DFT results

Compound; Case; Theory; Shortest Pt-O distance (centre to ligand) [Å]; Longest Pt-O distance (centre to ligand) [Å]; Intrinsic atomic orbital charge on the central Pt [e]; Bader charge on the central Pt [e]
gaseous Pt(mmp)2; mmp: 1-methoxy-2-methyl-2-propoxo; PBE0-D3(BJ); 1.997; 2.017; 0.77; 0.90